LuAgSi (lutetium silver silicide) (space group P-62m), relaxed using the r2SCAN functional by PBEsol → (ρ₀λ)_a, constant mean free path 85.5 ×10⁻¹⁶ Ω m², c-axis ρ₀λ figure of merit in the constant-mean-free-path approximation 42.6 ×10⁻¹⁶ Ω m², resistivity-mean free path product ρλ in the constant-λ approximation (from the orientationally averaged conductivity) 64.0 ×10⁻¹⁶ Ω m²
Pd-Ga compound Pd13Ga5 (space group C2/m), r2SCAN-optimized geometry with lattice parameters b < c < a by PBEsol → resistivity-mean free path product ρλ in the constant-λ approximation (from the orientationally averaged conductivity) 22.2 ×10⁻¹⁶ Ω m²
pyrite-type rhodium diselenide, relaxed using the r2SCAN functional by r2SCAN + SOC → ρ₀λ figure of merit in the constant-mean-free-path approximation 12.3 ×10⁻¹⁶ Ω m²
Ca-Zn compound CaZn5 (space group P6/mmm) by TASK (remark: not checked against measurements) → (ρ₀λ)_a, constant mean free path 12.8 ×10⁻¹⁶ Ω m², c-axis ρ₀λ figure of merit in the constant-mean-free-path approximation 11.2 ×10⁻¹⁶ Ω m², orientation-averaged ρ₀λ figure of merit in the constant-mean-free-path approximation 12.2 ×10⁻¹⁶ Ω m²
CoSn-type RhPb, relaxed using the r2SCAN functional by LAK → (ρ₀λ)_a, constant mean free path 47.8 ×10⁻¹⁶ Ω m², c-axis ρ₀λ figure of merit in the constant-mean-free-path approximation 6.58 ×10⁻¹⁶ Ω m², resistivity-mean free path product ρλ in the constant-λ approximation (from the orientationally averaged conductivity) 15.5 ×10⁻¹⁶ Ω m²
aluminium (Al) by TASK (remark: not checked against measurements) → ρ₀λ figure of merit in the constant-mean-free-path approximation 6.06 ×10⁻¹⁶ Ω m²
L21 Ni2ZnGe by LAK (remark: not checked against measurements) → ρ₀λ figure of merit in the constant-mean-free-path approximation 7.19 ×10⁻¹⁶ Ω m²
MoCo2B4 (molybdenum cobalt boride) (space group Immm), crystal structure from r²SCAN, cell edges a, b, c in order of increasing length by LAK → (ρ₀λ)_a, constant mean free path 14.2 ×10⁻¹⁶ Ω m², resistivity–mean free path product for transport along b, constant-λ approximation 11.2 ×10⁻¹⁶ Ω m², c-axis ρ₀λ figure of merit in the constant-mean-free-path approximation 22.6 ×10⁻¹⁶ Ω m², resistivity-mean free path product ρλ in the constant-λ approximation (from the orientationally averaged conductivity) 14.7 ×10⁻¹⁶ Ω m²
LaRhZn (space group Pnma), r2SCAN structure, axes b < a < c by HSE06 → (ρ₀λ)_a, constant mean free path 28.5 ×10⁻¹⁶ Ω m², resistivity–mean free path product for transport along b, constant-λ approximation 16.2 ×10⁻¹⁶ Ω m², c-axis ρ₀λ figure of merit in the constant-mean-free-path approximation 35.5 ×10⁻¹⁶ Ω m², resistivity-mean free path product ρλ in the constant-λ approximation (from the orientationally averaged conductivity) 24.0 ×10⁻¹⁶ Ω m²
Zr5SiSb3 (space group P63/mcm), relaxed using the r2SCAN functional by PBEsol → (ρ₀λ)_a, constant mean free path 36.2 ×10⁻¹⁶ Ω m², c-axis ρ₀λ figure of merit in the constant-mean-free-path approximation 21.6 ×10⁻¹⁶ Ω m², resistivity-mean free path product ρλ in the constant-λ approximation (from the orientationally averaged conductivity) 29.5 ×10⁻¹⁶ Ω m²
SrNi2Ge (strontium nickel germanide) (space group P63/mmc) by PBEsol (remark: not checked against measurements) → (ρ₀λ)_a, constant mean free path 7.32 ×10⁻¹⁶ Ω m², c-axis ρ₀λ figure of merit in the constant-mean-free-path approximation 76.3 ×10⁻¹⁶ Ω m², orientation-averaged ρ₀λ figure of merit in the constant-mean-free-path approximation 10.5 ×10⁻¹⁶ Ω m²
lutetium dodecaboride (LuB12) (space group Fm-3m), relaxed using the r2SCAN functional by PBEsol → ρ₀λ figure of merit in the constant-mean-free-path approximation 18.4 ×10⁻¹⁶ Ω m²
TlCuSe2 (thallium copper selenide) (space group I-42d), relaxed using the r2SCAN functional by LAK (remark: its Fermi surface is small, so slight doping could change this greatly; it has a gap, or nearly one, in some functional, so may be no metal) → (ρ₀λ)_a, constant mean free path 2010 ×10⁻¹⁶ Ω m², c-axis ρ₀λ figure of merit in the constant-mean-free-path approximation 2920 ×10⁻¹⁶ Ω m², resistivity-mean free path product ρλ in the constant-λ approximation (from the orientationally averaged conductivity) 2240 ×10⁻¹⁶ Ω m²
Sr-In compound SrIn2 (space group P63/mmc), relaxed using the r2SCAN functional by PBEsol → (ρ₀λ)_a, constant mean free path 54.5 ×10⁻¹⁶ Ω m², c-axis ρ₀λ figure of merit in the constant-mean-free-path approximation 122 ×10⁻¹⁶ Ω m², resistivity-mean free path product ρλ in the constant-λ approximation (from the orientationally averaged conductivity) 66.8 ×10⁻¹⁶ Ω m²
Zr6PtSb2 (zirconium platinum antimonide) (space group P-62m), relaxed using the r2SCAN functional by r2SCAN + SOC → (ρ₀λ)_a, constant mean free path 56.7 ×10⁻¹⁶ Ω m², c-axis ρ₀λ figure of merit in the constant-mean-free-path approximation 7.69 ×10⁻¹⁶ Ω m², resistivity-mean free path product ρλ in the constant-λ approximation (from the orientationally averaged conductivity) 18.2 ×10⁻¹⁶ Ω m²
Li-La-Bi compound LiLaBi2 (space group P4/nmm), relaxed using the r2SCAN functional by r2SCAN + SOC (remark: without dispersion, so weakly bound layers or chains may lie too far apart) → (ρ₀λ)_a, constant mean free path 34.2 ×10⁻¹⁶ Ω m², c-axis ρ₀λ figure of merit in the constant-mean-free-path approximation 276 ×10⁻¹⁶ Ω m², resistivity-mean free path product ρλ in the constant-λ approximation (from the orientationally averaged conductivity) 48.3 ×10⁻¹⁶ Ω m²